compound & symmetry & theory & result \\
\hline
tetragonal Sc₂GaSn₃ & I4₁/amd & r²SCAN & magnitude of the Ga quadrupole coupling constant 1.17 MHz; highest ν_NQR(Ga) 0.587 MHz \\
monoclinic InRuO₄ & P2/c & r²SCAN & magnitude of the Ru quadrupole coupling constant 18.8 MHz; highest ν_NQR(Ru) 5.62 MHz \\
rhombohedral Sr₂Pd₁₅Bi₂ & R3̄m & r²SCAN & magnitude of the Bi quadrupole coupling constant 49.8 MHz; highest ν_NQR(Bi) 8.30 MHz \\
Hf2ZrSn & P4/mmm & r²SCAN & magnitude of the Zr quadrupole coupling constant 34.7 MHz; highest ν_NQR(Zr) 10.4 MHz; main component Vzz of the EFG tensor at Sn 1.46 ×10²¹ V/m²; asymmetry parameter η of the Sn EFG tensor 0.00 \\